Computed values

At the HSE06 level, FrLaO2 (space group R-3m) shows a calculated direct band gap of 3.84 eV.
At the r²SCAN+rVV10 with independent particles and HSE06's gap, at long wavelengths level, monoclinic Ge2Cl3F (space group Cm) shows a zero-frequency birefringence at the independent-particle level of 0.705 and an index of refraction n(λ → ∞) at the independent-particle level of 2.08.
At the r²SCAN+rVV10 level, orthorhombic AlBaH5 (space group Pna2_1) shows a mass density of 3.48 g/cm^3, an energy above the lowest-energy combination of other phases of -45 meV/atom and an atomisation energy per atom of 2.98 eV atom⁻¹.
According to r²SCAN+rVV10, orthorhombic FeScP (space group Pnma) has a mass density of 5.09 g/cm^3, an energy above the lowest-energy combination of other phases of 53 meV/atom, an atomisation energy per atom of 5.31 eV atom⁻¹ and an electronic density of states at the Fermi level N(EF) of 0.19 per eV per atom.
According to r²SCAN+rVV10, cubic SnAs (space group Pm-3m) has an E_f of 0.27 eV atom⁻¹.
According to PBEsol, with the gap widened to HSE06's, CsCl-type CsH (space group Pm-3m) (carriers: holes) has an ε∞ (scissor-corrected to the HSE06 gap) of 3.3 and a static dielectric constant with the band gap corrected to the HSE06 value of 16.4.
According to anisotropic Eliashberg theory in PBEsol, tetragonal Co4ScYSi2B2 (space group P4/mmm) has a critical temperature within the anisotropic Migdal–Eliashberg formalism of 0.0 K.
At the PBEsol level, LaIr2Si2 (space group I4/mmm) shows a mass density of 11.16 g/cm^3 and an electronic density of states at the Fermi level N(EF) of 0.42 per eV per atom.